- CsCl-type AuLu, r2SCAN-relaxed structure: HSE06 + Boltzmann transport with a constant mean free path (remark: not checked against measurements) Δρ⊥/ρ0 (orbital, averaged over three axes, Bλ = 100 T·nm) 0.88 %, Δρ⊥/ρ0 (orbital, averaged over three axes, Bλ = 1000 T·nm) 22 %, longitudinal orbital MR (three-axis average, field × mean free path = 100 T nm) 0.25 %, longitudinal orbital MR (three-axis average, field × mean free path = 1000 T nm) 5.9 %
- a-InGaZnO4 (low density, 5.53 g/cc), O atom (bonded to 1 In, 1 Ga and 1 Zn; 3.32 Å from the defect) at interstitial H (charge -1; as H on metal; nearest metals In at 1.9 Å, In at 2.0 Å, In at 3.6 Å, In at 3.7 Å and In at 3.7 Å): DFT-r2SCAN (remark: such values missed their lab check; a learned potential made the glass; usually not the lowest form at this charge) ¹⁷O NMR quadrupolar coupling parameter C_Q -5.46 MHz, electric-field-gradient (EFG) asymmetry η 0.84
- hydroxylated α-cristobalite SiO2(101) (4.9 OH/nm², single silanols), etch step (*O)3Si(CF3) + HF(g) → (*O)3SiF + CHF3(g) (HF replacing CF3), cell area 1.63 nm²: HSE06-D3(BJ)//r²SCAN+rVV10 calculated band gap of the thin slab before the reaction step, including surface states 7.87 eV, HOMO level of the slab before the etch step (E_vac = 0) -9.34 eV, E_LUMO − E_vac of the slab before reaction -1.47 eV, calculated gap between the highest occupied and lowest unoccupied levels of the thin slab at the TS, including surface states 7.17 eV, calculated Eg (thin slab with surface states, after the step, any gaseous product desorbed) 7.76 eV, highest occupied orbital energy ε_HOMO of the slab relative to E_vac (post-step, any volatile product removed) -9.16 eV
- a-In2O3, O atom (bonded to 3 In; 3.45 Å from the defect) at an O vacancy holding two H (charge +2; as one H on metal and a hydroxyl; the missing O was bonded to 4 In; nearest metals In at 2.1 Å, In at 2.5 Å, In at 2.8 Å, In at 2.9 Å and In at 3.5 Å): HSE06 on r²SCAN geometries (remark: such values missed their lab check; a learned potential made the glass) ¹⁷O NMR quadrupolar coupling parameter C_Q 5.15 MHz